DFT results

* Si(111) with a single hydrogen atom chemisorbed on each first-layer silicon atom, etch step (*Si)3Si• + CH3F(g) → (*Si)3SiF + CH3(g) (the dangling bond taking F from CH3F), 1.15 nm² cell: HSE06-D3(BJ)//r2SCAN+rVV10 (remark: its k-points omit Γ, so the gap may be too wide) calculated pre-reaction bandgap of the thin slab with surface states 1.49 eV, energy of the highest occupied state of the initial slab, referenced to vacuum -5.30 eV, vacuum-aligned LUMO level of the starting slab -3.80 eV, calculated band gap of the thin slab at the transition state, including surface states 0.85 eV, calculated gap between the highest occupied and lowest unoccupied levels of the thin slab, surface states included, after the step and loss of any gaseous product 1.84 eV, position of the slab's highest occupied electronic level after the step and loss of any gaseous product (vacuum level set to zero) -5.50 eV